Simulation summary

When ordered In0.8Ga0.2P0.8As0.2 (space group Imm2, No. 44) is calculated with HISS, the computed minimum direct band gap is 1.674 eV and the orientationally averaged effective hole mass (harmonic average) is 0.204 mₑ. We ran hybrid DFT (HSE06) on an Ag2HgSnS3Te(010) slab (space group Cm, No. 8) (film thickness 4.1 Å) and found that its computed minimum direct band gap is 1.942 eV. When a CsCaSbBr6(11-20) slab (space group P312, No. 149) (film thickness 7.3 Å) is calculated with optB88-vdW, the computed minimum direct band gap is 2.620 eV. When LaCuS2 (space group P3m1, No. 156) is calculated with DFT (PBEsol), the computed minimum direct band gap is 1.835 eV. We ran HSEsol on a two-dimensional crystal of MgSnSi2O6 (space group R3, No. 146) (2-layer-thick film) and found that its computed minimum direct band gap is 3.773 eV. We ran TM on LuSeO3F (space group P21/m) and found that its computed minimum direct band gap is 4.205 eV. When the (001) surface plane of celestine (strontium sulfate) (film thickness 6.9 Å) is calculated with hybrid DFT (HSE06), the computed minimum direct band gap is 6.832 eV. When a CuBSe2(010) slab (space group Pna2_1, No. 33) (film thickness 7.3 Å) is calculated with HLE16, the computed minimum direct band gap is 2.351 eV. We ran HISS on a Cd2HgS2Se(100) slab (space group Cmc2_1, No. 36) (film thickness 12.6 Å) and found that its computed minimum direct band gap is 2.320 eV. When the (100) surface of CdHg2STe2 (space group Imm2) (11.2 Å film) is calculated with rSCAN, the computed minimum direct band gap is 0.692 eV. When the (100) surface of Ca2GeP2 (space group Cmc21) (3.8 Å film) is calculated with hybrid DFT (HSE06), the computed minimum direct band gap is 1.454 eV. We ran r2SCAN+D3(BJ) on a two-dimensional crystal of tin dioxide (SnO2) (space group P-3m1, No. 164) (2-layer-thick film) and found that its computed minimum direct band gap is 3.377 eV. As measured, bulk SnO2 (tetragonal, P42/mnm) has a band gap of 3.6 eV. When a two-dimensional crystal of zirconium disulfide (ZrS2) (space group R-3m, No. 166) (5-layer-thick film) is calculated with HISS, the computed minimum direct band gap is 3.016 eV. We ran LAK on a Sr2PtH6(110) slab (space group Cmce, No. 64) (film thickness 10.3 Å) and found that its computed minimum direct band gap is 2.333 eV. We ran DFT (r2SCAN) on Ca2Hf3O8 (space group C2/m, No. 12) and found that its computed minimum direct band gap is 4.954 eV. We ran HISS on AcBr2I (space group Cmcm, No. 63) and found that its computed minimum direct band gap is 4.278 eV. We ran hybrid DFT (HSE06) on the (11-20) surface of HgPbO3 (space group R-3) (11.6 Å film) and found that its computed minimum direct band gap is 0.991 eV. When the (11-20) surface of CsSnSbBr6 (space group P312) (7.4 Å film) is calculated with DFT (PBEsol), the computed minimum direct band gap is 2.813 eV. We ran HISS+SOC on the (11-20) surface plane of barium hexafluorotitanate (BaTiF6) (space group R-3m, No. 166) (film thickness 11.1 Å) and found that its computed minimum direct band gap is 7.655 eV. When Sr2AlGeP (space group P21/m) is calculated with DFT (LDA), the computed minimum direct band gap is 0.533 eV. We ran r2SCAN+D4 on a two-dimensional crystal of AgNCO (space group P2_1/m, No. 11) (1L nanosheet) and found that its computed minimum direct band gap is 3.821 eV. When the (10-10) surface of AgBr3 (space group R-3m) (12.1 Å film) is calculated with hybrid DFT (HSE06), the computed minimum direct band gap is 1.033 eV. When an ordered Cd0.25Zn0.75Te(010) slab (space group Cm, No. 8) (film thickness 10.9 Å) is calculated with AM05, the computed minimum direct band gap is 1.743 eV. When a two-dimensional crystal of NbSe2IBr (space group P-1, No. 2) (1L nanosheet) is calculated with DFT (LDA), the computed minimum direct band gap is 1.115 eV.